| Compound | Symmetry | Functional | Result |
|---|---|---|---|
| SrGeO<sub>3</sub> | R-3 | DFT (r2SCAN) | nearest-neighbour bond length d(Ge–O) 1.91 angstrom; nearest-neighbour bond length d(Sr–O) 2.37 angstrom |
| Cs<sub>2</sub>NaCuCl<sub>6</sub> | Fm-3m | r2SCAN+rVV10 | nearest-neighbour bond length d(Cu–Cl) 2.36 angstrom; nearest-neighbour bond length d(Na–Cl) 2.74 angstrom; nearest-neighbour bond length d(Cs–Cl) 3.61 angstrom |